V$_{2}$TiWC$_{4}$ in Pmm2, No. 25; hybrid DFT (HSE06) (remark: doubtful: it includes the strain energy of another functional's geometry); ΔE$_{f}$: -0.15 eV/atom
TaMg$_{2}$O$_{3}$ in C2/m, No. 12; optB88-vdW (remark: doubtful: it includes the strain energy of another functional's geometry); ΔE$_{f}$: -2.33 eV/atom